crystal, space group, case, method, remark, ΔE_sub [eV]
rhombohedral La₂AsTe, "R3m, No. 160", "Br substitutional on Te, substituted fraction x = 1/13", r²SCAN, -, -0.05
SrRu2SiP, I4mm, "Co substituting for Ru, 1 in 10", r²SCAN, doubtful: it includes the strain energy of another functional's geometry, 0.61
1T-ZrTe2, P-3m1, "K substituting for Zr, 1 in 9", OFR2, doubtful: it includes the strain energy of another functional's geometry, 3.27
Ti2Sn, P63/mmc, "Si substituting for Ti (11-fold site), 1 in 24", r²SCAN, -, 1.73
ScNbPd14, P4/mmm, "Pt substituting for Pd (site 2 of 5), 1 in 28", PET-OMat-S (machine-learned potential), -, 0.00
tetragonal Mg₂ZrFeRh₄, "P4/mmm, No. 123", "Ca substitutional on Mg (site 2 of 2), substituted fraction x = 1/8", PBEsol, -, 1.34
monoclinic CsSiTe₃, "Cc, No. 9", "Bi substitutional on Si (site 1 of 2), substituted fraction x = 1/8", LDA, doubtful: it includes the strain energy of another functional's geometry, 1.08
Pb5Sn2Se7, P-1, "In substituting for Sn, 1 in 4", LDA, doubtful: it includes the strain energy of another functional's geometry, 0.23
A15 Ta₃Au, "Pm3̄n, No. 223", "Mn substitutional on Ta, substituted fraction x = 1/24", r²SCAN, -, -0.01
trigonal CoCuAl₄, "P3m1, No. 156", "Si substitutional on Al (next to 9 Al and 3 Cu), substituted fraction x = 1/16", HSE06, doubtful, 0.47
tetragonal In₂Al₃As₄Sb, "I4̄m2, No. 119", "Te substitutional on As (site 2 of 2), substituted fraction x = 1/12", PBEsol, -, 0.87
trigonal Ca₂LaSe₃, "P3̄m1, No. 164", "S substitutional on Se (next to 3 Ca and 3 La), substituted fraction x = 1/12", r²SCAN, -, -0.25
orthorhombic LaTaN₂O, "Pmc2₁, No. 26", "Ca substitutional on La (8-fold site), substituted fraction x = 1/8", r²SCAN, -, 2.70
trigonal HfTiGe, "P31m, No. 157", "Zr substitutional on Hf, substituted fraction x = 1/9", PBEsol, -, -0.20
monoclinic Ba₂V₃O₉, "P2₁, No. 4", "Mo substitutional on vanadium (site 2 of 3), substituted fraction x = 1/6", PBEsol, -, 1.68
xifengite (Fe₅Si₃), -, "Nb substitutional on Fe (8-fold site), substituted fraction x = 1/20", r2SCAN+rVV10, doubtful: it includes the strain energy of another functional's geometry, 1.46